At the DFT (PBE) level, molybdenum tetraphosphide(001) (C2/c, no. 15) (5.5 Å film) shows a N(E) within ~0.2 eV of EF of 0.389 states/eV per atom.